Simulation summary

When Cd4Hg2MgZnTe8 in No. 1 is calculated with AM05 (remark: doubtful: it includes the strain energy of another functional's geometry), the formation energy is -0.35 eV/atom.
We ran DFT (r2SCAN) on Ni on the Ru site (Ni(Ru)) in MgRuFeP2 in No. 119 (1 in 5) and found that its lattice constant a is 3.880 Å, its lattice constant c is 9.048 Å, its mean distance from the doped site to its 4 nearest neighbours is 2.230 Å and its change in volume per atom is -1.461 %.
We ran rev-vdW-DF2 on neutral Ti on the Al site (Ti(Al)) (next to 8 Al and 4 Mo) in Ti2MoAl5 in No. 123 (32-atom cell, from the pure elements) (remark: doubtful: it includes the strain energy of another functional's geometry) and found that its formation energy is -0.47 eV.
When N on the Se site (N(Se)) (site 3 of 4) in 6R-TaSe2 (1 in 16) is calculated with HISS, the density of states within about 0.4 eV of the Fermi level is 0.433 states/eV per atom.
When a neutral Fe vacancy defect (Vac(Fe)) (site 1 of 3) in Fe7Co in No. 139 (32-atom cell, Co-rich) is calculated with DFT (r2SCAN), the formation energy is 1.68 eV.
We ran MACE-MPA-0 (machine-learned potential) on a neutral W vacancy defect (Vac(W)) (6-fold site) in Ta2WAlC2 in No. 156 (48-atom cell, from the pure elements) and found that its formation energy is 1.77 eV.
When a (010) slab of Mn2Ag2AlS6 in No. 12 (10.1 Å film) is calculated with PBEsol+DMFT, the calculated band gap is 0.00 eV.
We ran DFT (PBEsol) on MoCo3SiGe3 in No. 1 and found that its formation energy is -0.26 eV/atom.